DFT results

Compound, Symmetry, Case, Functional, Remark, Net spin moment of the cell [μB], Largest spin moment on one atom [μB]
Ca2YAgSe4, P2/m, "P substituting for Se (next to 2 Ag, 3 Ca and 1 Y), 1 in 16", GGA-PBEsol, "doubtful: the moment doesn't fit the electron count, so bands are partly filled on this k-mesh", 0.529, 0.104